DFT results

We ran SevenNet-0 (machine-learned potential) on a neutral phosphorus antisite on the indium site (PIn) (next to 3 As and 1 P) in In6PAs5 in C222 (supercell size: 24 atoms, reference: pure elements) and found that its ΔE_f is 1.2 eV.